Computed values

- YHf2F11 (Ibam): DFT-r2SCAN band gap E_g neglecting spin-orbit coupling (r2SCAN) 7.30 eV
- Cs8Sb2Te (Immm): DFT-HSE06 calculated bandgap 1.1 eV
- CrSbTe3 (Pnma): r2SCAN+rVV10 electron effective mass along [001] 1.1 m_0, electron effective mass along the b axis 1.1 m_0, electron effective mass along [100] 2.2 m_0
- TlMnAlF6 (Imma): r2SCAN+U electron occupation of the 6s subshell per thallium atom 1.9, centroid of the occupied Tl 6s PDOS (E_VBM = 0) -3.66 eV, electron occupation of the 6p subshell per thallium atom 0.3, centroid of the occupied Tl 6p PDOS (E_VBM = 0) -4.60 eV, electron occupation of the 3d subshell per manganese atom 5.1, centroid of the occupied Mn 3d PDOS (E_VBM = 0) -1.64 eV
- C2H6AlCl3Te (Pbcm): r2SCAN+rVV10 electron effective mass 1.10 m_0
- Sr6As2PN (P21/c): DFT-HSE06 calculated bandgap 1.5 eV
- ScAuSi (Pnma): DFT-r2SCAN interband imaginary permittivity ε″ at 0.5 eV 23, interband imaginary permittivity ε″ at 0.75 eV 23, interband imaginary permittivity ε″ at 1 eV 28, interband imaginary permittivity ε″ at 1.25 eV 24, interband imaginary permittivity ε″ at 1.5 eV 25, interband imaginary permittivity ε″ at 2 eV 26
- PtGa (P63/mmc): DFT-r2SCAN ε′(633 nm) -3.4, Im(ε) at 633 nm 17
- K2Cu2GeBr6 (C2/m): r2SCAN+rVV10 closest Cu–Br contact distance 2.36 Å, closest Ge–Br contact distance 2.78 Å, closest K–Br contact distance 3.23 Å
- Mg2HfAu3 (P4/mmm): DFT-r2SCAN closest Mg–Au contact distance 2.83 Å, closest Hf–Au contact distance 2.92 Å
- Bi3AlSb2O11 (Pc): r2SCAN shifted to the HSE06 gap+SOC threshold energy for direct absorption of 1 per micrometer 4.03 eV, calculated absorption onset relative to the band gap 0.11 eV, threshold energy for direct absorption of 10 per micrometer 4.45 eV, 589 nm absorption coefficient due to k-conserving transitions 0.00 per μm, η_max of an ideal 0.5 μm thick solar cell (direct transitions only) 0.0 %
- Sr2Mg2In3 (Cmcm): DFT-r2SCAN bulk modulus 36 GPa
- Y5Al (P4/mmm): DFT-r2SCAN ρλ along the worst axis 175 ×10⁻¹⁶ Ω m²
- La2Rh3AgAs4 (P-4m2): DFT-r2SCAN bulk modulus 126 GPa
- Sr4HgI8 (Cm): r2SCAN+rVV10 electron occupation of the 5d subshell per mercury atom 10, centroid of the occupied Hg 5d PDOS (E_VBM = 0) -3.70 eV, electron occupation of the 5p subshell per iodine atom 5.7, centroid of the occupied I 5p PDOS (E_VBM = 0) -1.51 eV
- LiNbTe3O12 (P2): DFT-r2SCAN V_zz at the Li nucleus -0.172 ×10²¹ V/m², asymmetry parameter η of the Li EFG tensor 0.49, size of the Li NMR quadrupolar coupling C_Q 0.167 MHz, highest NQR transition frequency for Li 0.087 MHz, V_zz at the Nb nucleus -1.65 ×10²¹ V/m², asymmetry parameter η of the Nb EFG tensor 0.79
- Li2Mn3RhO8 (C2/m): r2SCAN+U formation energy -1.9 eV per atom
- AgAsS2 (P21/c): r2SCAN+rVV10 electron effective mass 0.33 m_0
- ZnAlB (P-3m1): DFT-r2SCAN Zn 3d projected DOS at the Fermi level (states/eV per Zn atom) 0.008, Al 3p projected DOS at the Fermi level (states/eV per Al atom) 0.17, B 2p projected DOS at the Fermi level (states/eV per B atom) 0.10
- Fe2C (Pnnm): DFT-r2SCAN electron occupation of the 3d subshell per iron atom 6.6, band center ε_3d − E_F of occupied Fe states -3.10 eV, electron occupation of the 2p subshell per carbon atom 3.4, band center ε_2p − E_F of occupied C states -6.03 eV
- LiCdNp2O8 (C2/m): DFT-r2SCAN magnetisation μ_0M 0.073 T, spin polarization ratio at the Fermi level 100 %
- Y2TiPt3Ge4 (P-4m2): DFT-r2SCAN unscreened plasma frequency 3.27 eV, r.m.s. Fermi speed 4.68 ×10⁵ m/s, product of electrical resistivity ρ and carrier mean free path λ 25.8 ×10⁻¹⁶ Ω m², minimum plasma frequency 1.00 eV, largest principal plasma frequency 3.94 eV, product of resistivity and electron mean free path along the most favourable axis 18.6 ×10⁻¹⁶ Ω m²
- Tb5Au2Bi (I4/mcm): DFT-r2SCAN electron count per formula unit in the interstitial region 0.10
- HfZr3Bi2As2 (P3m1): DFT-r2SCAN reflectance at 450 nm 50 %, reflectance at 550 nm 45 %, reflectance at 633 nm 46 %, reflectance at 650 nm 46 %